Task: estimate the hybrid DFT (HSE06) result for the (010) surface of CaYO$_{4}$ (Cm, No. 8) (5.6 Å film).
Answer: computed band gap 0.00 eV

Task: estimate the DFT (r2SCAN) result for the (0001) surface of Ag2ZrCl6 (R-3) (5.8 Å film).
Answer: ionisation energy 7.12 eV

Task: estimate the DFT (r2SCAN) result for the (110) surface of ZrTiFe$_{2}$ (P4/mmm, No. 123) (8.5 Å film).
Answer: DOS within ~0.2 eV of E$_{F}$ 0.856 states/eV per atom

Task: estimate the SevenNet-l3i5 (machine-learned potential) result for an Al-on-Ge substitution (Al$_{Ge}$) in PtNi$_{3}$GeSi$_{3}$ (R3, No. 146) (1 in 4) (remark: doubtful: it relaxed to a cell whose proportions differ from the given one's by over 8%).
Answer: ΔE$_{sub}$ -1.23 eV